| crystal | symmetry | case | theory | remark | peak thermoelectric power factor per relaxation time at 300 K [×10¹⁰ W/(m K² s)] | peak thermoelectric power factor per relaxation time at 600 K [×10¹⁰ W/(m K² s)] | peak thermoelectric power factor per relaxation time at 900 K [×10¹⁰ W/(m K² s)] |
|---|---|---|---|---|---|---|---|
| IrSbAs | P2_1/c | p-type conduction | r2SCAN+SOC | The undoped crystal's own electrons and holes change the coefficient by 10 μV/K or more up to 10¹⁸ per cm³ at 900 K, and the second set's often at heavier doping and lower temperature too. Those values hang on the gap, and on giving electrons and holes the same relaxation time. r2SCAN usually makes a gap too narrow. HSE06 gives these bands a gap of 1.22 eV | 20 | 53 | 76 |
| cubic pyrochlore scandium pyrogermanate | - | free carriers (electrons) | HSE06+SOC | - | 23 | 32 | 34 |
| Zr2Ni2InSb | I-42d | electrons | HSE06+SOC | - | 14 | 34 | 56 |
| CaNb2O6 | C2/m | holes | HSE06+SOC | - | 12 | 30 | 36 |
| rock-salt aluminum nitride | - | free carriers (electrons) | r2SCAN+SOC | - | 8.0 | 26 | 58 |
| Mg2Nb2O7 | P-1 | holes | HSE06+SOC | - | 8.9 | 15 | 16 |
| Ba2ZnF6 | Cmce | p-type conduction | HSE06+SOC | The holes are so heavy that they may hop rather than move in bands, which the calculation assumes | 18 | 26 | 29 |
| NH4NaPO3F·H2O | Pc | holes | HSE06+SOC | The holes are so heavy that they may hop rather than move in bands, which the calculation assumes | 3.5 | 2.4 | 1.7 |